{"compound": "NiSrAs2", "space_group": "Cmcm, orthorhombic", "method": "r2SCAN", "remark": "metallic, and in good metals electrons carry most of the heat", "B/G ratio": 2.26, "longitudinal wave velocity [km s⁻¹]": 4.52, "transverse elastic wave velocity vt [km s⁻¹]": 2.39, "Debye velocity [km s⁻¹]": 2.67, "θ_Debye [K]": 293, "minimum lattice thermal conductivity [W/m·K]": 0.70}
{"compound": "RhNiSc2", "space_group": "P4/mmm, tetragonal", "method": "r2SCAN", "remark": "metallic, and in good metals electrons carry most of the heat", "B/G ratio": 2.75, "longitudinal wave velocity [km s⁻¹]": 5.51, "transverse elastic wave velocity vt [km s⁻¹]": 2.73, "Debye velocity [km s⁻¹]": 3.06, "θ_Debye [K]": 361, "minimum lattice thermal conductivity [W/m·K]": 0.96}
{"compound": "LiGaGe-type ZnLiSb", "method": "r2SCAN", "B/G ratio": 1.63, "longitudinal wave velocity [km s⁻¹]": 4.19, "transverse elastic wave velocity vt [km s⁻¹]": 2.44, "Debye velocity [km s⁻¹]": 2.70, "θ_Debye [K]": 295, "minimum lattice thermal conductivity [W/m·K]": 0.68}
{"compound": "BaMgSiO4", "space_group": "P63", "method": "r2SCAN", "B/G ratio": 2.19, "longitudinal wave velocity [km s⁻¹]": 5.60, "transverse elastic wave velocity vt [km s⁻¹]": 2.98, "Debye velocity [km s⁻¹]": 3.33, "θ_Debye [K]": 402, "minimum lattice thermal conductivity [W/m·K]": 1.1}
{"compound": "GaCo5Zr2B2", "space_group": "P4/mbm, tetragonal", "method": "r2SCAN", "remark": "metallic, and in good metals electrons carry most of the heat", "B/G ratio": 1.85, "longitudinal wave velocity [km s⁻¹]": 6.38, "transverse elastic wave velocity vt [km s⁻¹]": 3.58, "Debye velocity [km s⁻¹]": 3.98, "θ_Debye [K]": 525, "minimum lattice thermal conductivity [W/m·K]": 1.5}
{"compound": "RuFe3Sc2", "space_group": "R-3m, rhombohedral", "method": "r2SCAN", "remark": "metallic, and in good metals electrons carry most of the heat", "B/G ratio": 1.95, "longitudinal wave velocity [km s⁻¹]": 5.86, "transverse elastic wave velocity vt [km s⁻¹]": 3.23, "Debye velocity [km s⁻¹]": 3.60, "θ_Debye [K]": 433, "minimum lattice thermal conductivity [W/m·K]": 1.1}
{"compound": "GaPdSb", "space_group": "F-43m, cubic", "method": "r2SCAN", "remark": "metallic, and in good metals electrons carry most of the heat", "B/G ratio": 6.42, "longitudinal wave velocity [km s⁻¹]": 3.85, "transverse elastic wave velocity vt [km s⁻¹]": 1.38, "Debye velocity [km s⁻¹]": 1.57, "θ_Debye [K]": 171, "minimum lattice thermal conductivity [W/m·K]": 0.49}
{"compound": "BiCa3P", "space_group": "P4/mbm, tetragonal", "method": "r2SCAN+rVV10", "B/G ratio": 1.53, "longitudinal wave velocity [km s⁻¹]": 4.49, "transverse elastic wave velocity vt [km s⁻¹]": 2.65, "Debye velocity [km s⁻¹]": 2.94, "θ_Debye [K]": 279, "minimum lattice thermal conductivity [W/m·K]": 0.55}
{"compound": "ZnRhCoZr", "space_group": "F-43m, cubic", "method": "r2SCAN", "remark": "metallic, and in good metals electrons carry most of the heat", "B/G ratio": 2.69, "longitudinal wave velocity [km s⁻¹]": 5.11, "transverse elastic wave velocity vt [km s⁻¹]": 2.55, "Debye velocity [km s⁻¹]": 2.86, "θ_Debye [K]": 347, "minimum lattice thermal conductivity [W/m·K]": 0.95}
{"compound": "Sr2ScPd4Ga3", "space_group": "P-4m2", "method": "r2SCAN", "remark": "metallic, and in good metals electrons carry most of the heat", "B/G ratio": 3.80, "longitudinal wave velocity [km s⁻¹]": 3.95, "transverse elastic wave velocity vt [km s⁻¹]": 1.74, "Debye velocity [km s⁻¹]": 1.97, "θ_Debye [K]": 214, "minimum lattice thermal conductivity [W/m·K]": 0.55}
{"compound": "Zn7AuY2", "space_group": "P-4m2, tetragonal", "method": "r2SCAN", "remark": "metallic, and in good metals electrons carry most of the heat", "B/G ratio": 3.81, "longitudinal wave velocity [km s⁻¹]": 3.97, "transverse elastic wave velocity vt [km s⁻¹]": 1.75, "Debye velocity [km s⁻¹]": 1.98, "θ_Debye [K]": 224, "minimum lattice thermal conductivity [W/m·K]": 0.60}
{"compound": "Li15Si4", "space_group": "I-43d, cubic", "method": "r2SCAN", "remark": "metallic, and in good metals electrons carry most of the heat", "B/G ratio": 1.42, "longitudinal wave velocity [km s⁻¹]": 7.00, "transverse elastic wave velocity vt [km s⁻¹]": 4.22, "Debye velocity [km s⁻¹]": 4.67, "θ_Debye [K]": 554, "minimum lattice thermal conductivity [W/m·K]": 1.4}